Ba2RhC2 (P-3m1); DFT (r2SCAN); crystallographic density Dx 5.66 g/cm3; energy relative to the most stable decomposition products -82 meV atom⁻¹; E_coh 5.23 eV per atom; total density of states (TDOS) at EF 0.81 per eV per atom